When Cd substituting for W (14-fold site) in W in Pm-3n (1 in 32) is calculated with PET-OMAD-S (machine-learned potential), the ΔE_sub is 2.79 eV.
When Hf substituting for Zr (next to 2 N and 2 O) in Zr8N3O2 in C2/m (1 in 16) is calculated with DFT-PBEsol, the ΔE_sub is 0.16 eV.
We ran DFT (r2SCAN) on Sr on the Ca site in calcium fluorotitanate in C2/m (1/4 substitution) (remark: doubtful: the cells may differ in a second way, such as a distortion that only some of them made, so their differences needn't come from the stated change) and found that its lattice parameter a is 9.839 angstrom, its b is 5.841 angstrom, its cell parameter along the c axis is 5.620 angstrom, its average of the 6 shortest interatomic distances from the doping site is 2.391 angstrom and its relative change in volume per atom is -5.425 %.
We ran DFT-PBEsol on a (101)-cut slab of Sr6Sb3O2 (slab thickness of about 15 Å, indexed in the ordered cell, O atoms nearest the surface replaced with S) and found that its density of states within about 0.2 eV of the Fermi energy is 0.551 states/eV per atom.
When SrCa2Al in P4mm is calculated with hybrid DFT (HSE06), the calculated bandgap energy is 0.00 eV.
We ran PBEsol+SOC on SrPtAl6 in P4/mmm and found that its calculated bandgap energy is 0.00 eV.
When Rb2MnSe2 in Ibam is calculated with HSE03 (remark: not the ground state), the calculated maximum gap around the Fermi energy is 2.360 eV, the calculated HOMO-LUMO energy gap ΔEHL is 2.360 eV and the highest spin moment of any atom is 4.462 μB.
When Co on the P site in wurtzite-derived Zn2PN3 (1/6 substitution) is calculated with DFT (LDA) (remark: doubtful: it includes the strain energy of another functional's geometry), the ΔE_sub is 4.76 eV.
We ran rVV10 on a neutral Hf interstitial in HfTa2Pt2S10 in P-1 (30-atom cell) and found that its density of states within about 0.4 eV of the Fermi energy is 0.321 states/eV per atom.
When Sn2TeSeO10 in C2 is calculated with MACE-MPA-0 (machine-learned potential), the formation energy from the elements is -1.14 eV/atom.
We ran r2SCAN+rVV10 on a neutral interstitial O atom in Pb6Cd2SeTe7 in Pm (32-atom simulation cell, with respect to the elemental phases) and found that its ΔEf is -0.67 eV.
When Hf3Co6B3SiGe2 in Fmm2 is calculated with DFT (r2SCAN), the calculated bandgap energy is 0.00 eV.
When Mn on the Mg site (10-fold site) in Mg4AuSn in R-3m (1/16 substitution) is calculated with DFT (LDA), the density of states within about 0.4 eV of the Fermi energy is 0.414 states/eV per atom, the spin polarization around the Fermi energy is -11.38 % and the highest spin moment of any atom is 3.992 μB.
When TiMoAl2 in Imm2 is calculated with DFT-PBEsol (remark: doubtful: the average over energy may be far from the value at the Fermi level itself, and can even change the other way), the density of states within about 0.2 eV of the Fermi energy is 0.716 states/eV per atom.
We ran hybrid DFT (HSE06) on the (10-10) surface of MgPb2S3 in P-3m1 (13.8 Å film) and found that its calculated bandgap energy is 1.59 eV.
We ran r2SCAN+D3(BJ) on a neutral In vacancy (site 1 of 4) in In2SeS in Imm2 (32-atom cell, from the pure elements) and found that its ΔEf is 2.99 eV.
We ran DFT (r2SCAN) on a neutral vacancy on the Bi sublattice (site 1 of 2) in CaBiO3 in C2/c (40-atom simulation cell) and found that its average displacement of first-nearest-neighbor atoms away from the defect site is 0.168 angstrom and its maximum host-atom displacement Δr_max is 0.885 angstrom.
We ran hybrid DFT (HSE06) on P on the S site (site 2 of 2) in Zn3S2Se in P-4m2 (1/16 substitution) (remark: doubtful: it includes the strain energy of another functional's geometry) and found that its ΔE_sub is 3.01 eV.
When Hf3ZrSe3Te5 in P3m1 is calculated with optB88-vdW, the density of states within about 0.4 eV of the Fermi energy is 0.202 states/eV per atom.
When the (100) surface of PbSn2Te3 in Immm (9.0 Å film) is calculated with WC (remark: doubtful: it includes the strain energy of another functional's geometry), the surface energy σ is 0.35 J/m^2.
When Ba substituting for Cs (site 2 of 3) in Cs3KS2 in P-4m2 (1 in 12) is calculated with DFT (r2SCAN), the lattice parameter a is 5.688 angstrom, the cell parameter along the c axis is 8.031 angstrom, the average of the 4 shortest interatomic distances from the doping site is 3.190 angstrom and the relative change in volume per atom is 1.279 %.
When Sn2PtS6 in R-3 is calculated with r2SCAN+rVV10, the hole effective mass (harmonic mean over directions) is 0.848 m0.
When the (110) ZrSnTe4 surface in Imma (thickness t = 14.0 Å) is calculated with DFT-PBEsol, the E_vac − EF is 5.17 eV.
We ran PET-OMAD-S (machine-learned potential) on the (101) CuGa2Te4 surface in I-42m (thickness t = 15.5 Å) and found that its surface energy σ is 0.42 J/m^2.